formula & functional & remark & result \\
\hline
MgTiO3 (10−14) covered by In (101) & r²SCAN+rVV10 & this method failed a lab check: a work of adhesion's change between two substrates & work of separation (WoS) 0.49 J/m^2; adhesion energy Wad (capped at twice the metal's surface energy) 0.49 J/m^2; contact angle 93 deg \\
Ba2TiSi2O8 (110) [P4bm]/CaCN2 (11-20) [R-3m] interface & r²SCAN+rVV10 & - & work of interfacial separation 1.19 J/m^2; shortest interatomic distance across the interface 1.96 Å; interface dipole potential 0.60 eV \\
Cs (111) [Im-3m]/Pa (110) [I4/mmm] interface & r²SCAN+rVV10 & - & work of interfacial separation 0.68 J/m^2; shortest interatomic distance across the interface 3.84 Å; Φ(Cs) − Φ(Pa) -1.64 eV \\
Fd-3m ZnAl2S4(110) on Fm-3m HfO2(110) & r²SCAN+rVV10 & - & work of interfacial separation 1.28 J/m^2; shortest interatomic distance across the interface 1.72 Å; interface dipole potential 2.17 eV \\
Cu2CdSnTe4 (101) [I-42m]/CaSO4 (100) [Cmcm] interface & r²SCAN+rVV10 & - & work of interfacial separation 0.18 J/m^2; shortest interatomic distance across the interface 2.83 Å; interface dipole potential 0.23 eV \\
InAs (110) [F-43m]/LaInO3 (001) [Pnma] interface & r²SCAN+rVV10 & - & work of interfacial separation 1.25 J/m^2; shortest interatomic distance across the interface 2.12 Å; interface dipole potential 0.76 eV \\
Si2N2O (110) covered by Mo (110) & r²SCAN+rVV10 & this method failed its lab check & work of separation (WoS) 2.44 J/m^2; adhesion energy Wad (capped at twice the metal's surface energy) 2.44 J/m^2; contact angle 106 deg \\
BAs (110) covered by CuAu (101) & r²SCAN+rVV10 & this method failed its lab check & work of separation (WoS) 1.94 J/m^2; adhesion energy Wad (capped at twice the metal's surface energy) 1.94 J/m^2; contact angle 68 deg \\